Simulation summary

| formula | case | method | remark | result |
|---|---|---|---|---|
| gaseous V(SH)4 | name: tetrakis(sulfanyl)vanadium | G0W0@ωB97X-D3(BJ)//ωB97X-D3(BJ) | not checked against measurements | electron binding energy of occupied level 13, numbered downward from the highest with degenerate levels taken together 14.4 eV; electron binding energy of occupied level 14, numbered downward from the highest with degenerate levels taken together 22.2 eV; electron binding energy of occupied level 15, numbered downward from the highest with degenerate levels taken together 22.7 eV |
| amorphous InGaZnO_x (In/Ga/Zn molar ratio 10/1/1) | O atom (bonded to 3 In and 1 Zn; 2.95 Å from the defect) at an O vacancy with one H 3.3 Å away (charge -1; as H on metal; the missing O was bonded to 2 Ga and 1 Zn; the metals nearest to the vacant site are Ga at 1.6 Å, In at 2.0 Å, Ga at 2.2 Å, Zn at 3.3 Å and In at 3.7 Å) | r2SCAN meta-GGA | such values missed their lab check; a learned potential made the glass; it may ionize in a larger cell; metals trap two of the electrons, and in HSE06 such forms are almost never as stable as charge +1; includes a lasting rearrangement of the glass | ¹⁷O quadrupolar coupling constant C_Q -1.33 MHz; EFG asymmetry parameter η 0.61 |